Calculated properties

chromium gallium carbide MAX phase in No. 194, lead on the gallium site, 25% Pb / HSE06 (remark: doubtful: the cell isn't fully relaxed) / density of states N(E) averaged over approximately E_F ± 0.4 eV 0.254 states/eV per atom / spin polarization near the Fermi level -27.46 % / total magnetization of the cell 16.8 μB / largest atomic spin magnetic moment 2.695 μB
monoclinic NiAgRuCu2Al5 in No. 8 / MS-PBEl / density of states N(E) averaged over approximately E_F ± 0.4 eV 0.345 states/eV per atom
trigonal Mg-Ir-Bi compound Mg6IrBi2 in No. 157, neutral antisite bismuth on the magnesium sublattice (9-fold site), 27-atom cell / PBEsol / density of states N(E) averaged over approximately E_F ± 0.4 eV 0.305 states/eV per atom
NbMo3Al2C2 in P3m1 / PBEsol / density of states N(E) averaged over approximately E_F ± 0.4 eV 0.511 states/eV per atom
trigonal Ge2BiInTe5 in No. 156, neutral tellurium vacancy (site 4 of 5), 36-atom cell / rVV10 / density of states N(E) averaged over approximately E_F ± 0.4 eV 0.353 states/eV per atom
rhombohedral indium gallium selenide In3Ga3Se8 in No. 166, neutral antisite gallium on the selenium sublattice (next to 1 Ga and 3 In), 28-atom cell / MS-B86bl / density of states N(E) averaged over approximately E_F ± 0.4 eV 0.238 states/eV per atom
Ca5Ir3O12 in P-62m / r²SCAN+SOC / density of states N(E) averaged over approximately E_F ± 0.4 eV 0.396 states/eV per atom
monoclinic Nb-Cu-Ni-Al compound Nb4CuNiAl6 in No. 10 / r2SCAN / density of states N(E) averaged over approximately E_F ± 0.4 eV 0.451 states/eV per atom / mixing energy relative to Nb2CuAl3 and Nb2NiAl3 in the R-3m structure 0.485 meV/atom
A15 triniobium aluminide in No. 223, platinum on the aluminum site, 25% Pt / r2SCAN / density of states N(E) averaged over approximately E_F ± 0.4 eV 0.982 states/eV per atom
Ti4Co7Ge6 in Im-3m, Sn substituting for Ge, 1 in 12 / HISS / density of states N(E) averaged over approximately E_F ± 0.4 eV 0.589 states/eV per atom
orthorhombic Zr-Sc-Co-Bi compound Zr2Sc4CoBi2 in No. 38 / PBEsol / density of states N(E) averaged over approximately E_F ± 0.4 eV 1.008 states/eV per atom
tetragonal Ta2V2GeSi in No. 99, antimony on the germanium site, 1 in 4 / r2SCAN / density of states N(E) averaged over approximately E_F ± 0.4 eV 0.574 states/eV per atom
orthorhombic Au-Ag-Cu compound Au4AgCu2 in No. 55, neutral antisite gold on the silver sublattice, 28-atom cell / PBEsol / density of states N(E) averaged over approximately E_F ± 0.4 eV 0.318 states/eV per atom
MgTi2Pd9 in P4/mmm, neutral Pd vacancy (site 1 of 4), 48-atom cell / r2SCAN / density of states N(E) averaged over approximately E_F ± 0.4 eV 0.536 states/eV per atom
rhombohedral hafnium niobium chromium nitride HfNb2Cr2N5 in No. 160, iron on the chromium site (site 1 of 2), 1 in 8 / r2SCAN (remark: doubtful: the cells may differ in a second way, such as a distortion that only some of them made, so their differences needn't come from the stated change) / density of states N(E) averaged over approximately E_F ± 0.4 eV 0.329 states/eV per atom / spin polarization near the Fermi level -1.93 % / total magnetization of the cell 21.54 μB
tetragonal Ca-Ag-Al compound Ca2AgAl7 in No. 99, lead on the silver site, 1 in 4 / PBEsol / density of states N(E) averaged over approximately E_F ± 0.4 eV 0.284 states/eV per atom